{"formula": "Ga2Zn3Ge3N8", "sg": "Cmm2", "case": "Ge-site Bi (BiGe) (site 2 of 2), 1 of 6 replaced", "xc": "r2SCAN", "substitution energy E_sub [eV]": 4.13}
{"formula": "Bi2Te3", "sg": "Cm", "xc": "SevenNet-0+D3(BJ) (machine-learned potential)", "elastic tensor component C44 [GPa]": 8.81, "Voigt-Reuss-Hill Poisson ratio ν_VRH": 0.374}
{"formula": "TaNb4Si3", "sg": "I4/mcm", "case": "(101) surface, 9.0 Å film", "xc": "r2SCAN", "mean nearest-neighbor separation [angstrom]": 2.609, "extent of the slab's atomic coordinates along the surface normal [angstrom]": 7.767, "shortest interatomic distance [angstrom]": 2.551}
{"formula": "Sn2GaZr5", "sg": "I4/mcm", "case": "(101) facet, d_slab = 12.2 Å", "xc": "BLYP", "electron work function [eV]": 2.88}
{"formula": "ordered Al0.75In0.25As0.25Sb0.75", "sg": "Cm", "xc": "r2SCAN", "bulk modulus K [GPa]": 57}
{"formula": "ordered Hf0.75Ti0.25S2", "sg": "R-3m", "case": "2D sheet, 2 layers thick", "xc": "HSE06+D3", "computed band gap [eV]": 1.49}
{"formula": "VPbAsO6", "sg": "P312", "xc": "PBEsol", "heat of formation [eV per atom]": -1.71}
{"formula": "VTaO5", "sg": "P4/n", "case": "(100) facet, d_slab = 10.2 Å", "xc": "sX-LDA", "remark": "doubtful: the cell's symmetry or starting geometry may have kept it from a lower structure", "IP [eV]": 8.60}
{"formula": "PbCdCs2", "sg": "Cmcm", "xc": "MACE-MPA-0 (machine-learned potential)", "remark": "doubtful: it relaxed to a cell whose proportions differ from the given one's by over 8%", "bulk modulus K [GPa]": 10}
{"formula": "Zn4BeS5", "sg": "R3m", "case": "(11-20) facet, d_slab = 3.7 Å", "xc": "PET-MAD-S 1.6 (machine-learned potential)", "surface formation energy [J m⁻²]": 0.42}
{"formula": "TaSr3LiO6", "sg": "R-3c", "case": "Li-site Mg (MgLi), 1 of 4 replaced", "xc": "r2SCAN+D3(BJ)-ATM", "computed max. energy gap near E_F [eV]": 4.282, "computed HOMO-LUMO gap [eV]": 0.000}
{"formula": "ZrNb4Mn5", "sg": "P4/mmm", "case": "(110) surface, 4.3 Å film", "xc": "LDA", "remark": "doubtful", "electronic density of states near the Fermi level (within about 0.2 eV) [states/eV per atom]": 1.453}
{"formula": "Fe8Ga", "sg": "I4/mmm", "case": "(110) surface, 11.9 Å film", "xc": "BEEF-vdW", "electron work function [eV]": 4.86}
{"formula": "Hg2MgTe3", "sg": "Cc", "xc": "PBEsol", "bulk modulus K [GPa]": 40}
{"formula": "In3Ga5Se4S4", "sg": "Pm", "case": "sheet, 2 layers", "xc": "r2SCAN+D3(BJ)", "cleavage energy [J m⁻²]": 0.26}
{"formula": "Ga2Te2S3", "sg": "C2/m", "xc": "r2SCAN+D3(BJ)", "G_Hill [GPa]": 14.26, "VRH-averaged elastic modulus E [GPa]": 35.41}
{"formula": "Zn4Ag3Rh", "sg": "P4/mmm", "case": "neutral Zn on the Rh site (ZnRh), 32-atom supercell, referenced to the pure elements", "xc": "mBEEF", "remark": "doubtful: it includes the strain energy of another functional's geometry", "defect formation enthalpy ΔH_f [eV]": 0.99}
{"formula": "NbMoSe4", "case": "neutral Mo vacancy in a sheet, 36-atom cell, from the pure elements", "xc": "PBEsol", "defect formation enthalpy ΔH_f [eV]": 4.60}
{"formula": "Cu2Ti3O8", "sg": "C2/m", "case": "Zr substituting for Ti (site 1 of 2), 1 in 6", "xc": "PBEsol", "remark": "not the ground state", "total magnetization of the cell [μ_B]": 3.986, "maximum spin magnetic moment on a single atom [μ_B]": 0.588}
{"formula": "Zr2HfSiC4", "sg": "P3m1", "case": "(11-20) facet, d_slab = 6.9 Å", "xc": "PBEsol", "EA [eV]": 2.74}
{"formula": "SnGa2La5", "sg": "I4/mcm", "case": "neutral La vacancy (VLa) (6-fold site), 32-atom host supercell", "xc": "r2SCAN", "average outward displacement of the defect's nearest neighbors [angstrom]": 0.015, "largest atomic shift in the host crystal [angstrom]": 0.658}
{"formula": "Nb3Br8", "sg": "P-3m1", "xc": "HSE06+D3(BJ)", "electronic density of states near the Fermi level (within about 0.4 eV) [states/eV per atom]": 0.251}
{"formula": "CsCl-type AlCo", "case": "Al-site Ge (GeAl), 1 of 16 replaced", "xc": "HISS", "electronic density of states near the Fermi level (within about 0.4 eV) [states/eV per atom]": 0.313}
{"formula": "NbTa2Ti3Ge4", "sg": "Amm2", "xc": "PET-OMat-S (machine-learned potential)", "bulk modulus K [GPa]": 160}
{"formula": "HgZn2Te3", "sg": "P3m1", "case": "(11-20) surface, 4.4 Å film", "xc": "HSE06@PBE", "computed band gap [eV]": 2.63}
{"formula": "Hf4Se", "sg": "I-42d", "case": "(100) facet, d_slab = 16.5 Å", "xc": "PBEsol", "electronic density of states near the Fermi level (within about 0.2 eV) [states/eV per atom]": 0.684}
{"formula": "Al3B2P5", "sg": "Imm2", "xc": "r2SCAN", "lattice constant a [angstrom]": 3.570, "b-axis length [angstrom]": 18.38, "c-axis lattice parameter [angstrom]": 5.072, "theoretical density [g/cm^3]": 2.569, "mean nearest-neighbor separation [angstrom]": 2.122, "mean B–neighbor distance (4 nearest neighbors) [angstrom]": 2.060}
{"formula": "AlIn2Te4", "sg": "I-42m", "case": "In-site Ge (GeIn), 1 of 8 replaced", "xc": "LDA", "substitution energy E_sub [eV]": 0.73}
{"formula": "PtSTe", "sg": "Cm", "xc": "rVV10", "θ_D from elastic constants [K]": 204.1}
{"formula": "ordered In0.75Ga0.25As", "sg": "R3m", "case": "neutral interstitial F atom (F_i), 48-atom supercell, referenced to the pure elements", "xc": "PBEsol", "defect formation enthalpy ΔH_f [eV]": -2.27}
{"formula": "SrMg9Y2", "sg": "R-3m", "case": "neutral Y vacancy, 48-atom cell", "xc": "v2-sregTM", "electronic density of states near the Fermi level (within about 0.4 eV) [states/eV per atom]": 0.793}
{"formula": "Sn3Pb3S4Se2", "sg": "P3m1", "case": "neutral Se vacancy (VSe) (next to 3 Pb and 3 Sn), 36-atom supercell, referenced to the pure elements", "xc": "HSE06", "remark": "doubtful: it includes the strain energy of another functional's geometry", "defect formation enthalpy ΔH_f [eV]": 1.80}